Simulation summary

| crystal | symmetry | case | method | remark | energy of substitution [eV] |
|---|---|---|---|---|---|
| AlGa₂ScO₆ | R3, rhombohedral | tin at the gallium position (Sn_Ga) (site 2 of 2), 1 in 8 | PBEsol | - | 3.0 |
| Sr3Ti2SnO9 | P4/mmm | P substituting for O (site 1 of 4), 1 in 18 | PBE | doubtful | 5.8 |